Simulation summary

PBEsol on HSE06 geometries predicts that a regular C-C bond with added H (charge -1; 0.5 Å into the 4H-SiC from the interface at the Si face (0001) of 4H-SiC; nearest its centre are C at 0.5 Å, H at 1.0 Å and C at 1.2 Å) in a stack of atomistic model 4 of SiO$_2$ on the basal planes of 4H-SiC (remark: atoms' shifts narrowly missed their lab check; one small model of the interface; the named bond stays whole, and another breaks) has a defect-induced C 1s core-level binding energy shift (initial-state approximation, single atom at 3.9 Å from the defect centre, higher-valued of 2 groups there) of -0.37 eV.